Simulation summary

With LAK on r²SCAN geometries, we obtain for an O atom (bonded to 3 Ga; 3.03 Å from the defect) at interstitial H (charge -1; as a hydroxyl; nearest metals Ga at 2.3 Å, Ga at 2.4 Å, Ga at 2.6 Å, Zn at 2.7 Å and Ga at 3.1 Å) in a-Ga-Zn-O (cation ratio Ga:Zn = 5:1) (remark: such values missed their lab check; a learned potential made the glass; metals trap two of the electrons) an electric quadrupole coupling constant C_Q of the O-17 nucleus of 4.62 MHz.

With LDA on r²SCAN+rVV10 geometries, we obtain for a free-standing (011) slab of polar orthorhombic (Pca21) Hf0.5Zr0.5O2 with 8 cation layers (P ∥ c, alternating Hf/Zr planes, 3 O_ads (peroxo) per face per 37 Å²) (remark: not checked against measurements; includes the effect of the field from its faces' net charge; the bare film is only metastable) a reaction energy per O added to the bare film as a peroxide from O2 (negative if favourable) of 0.019 eV.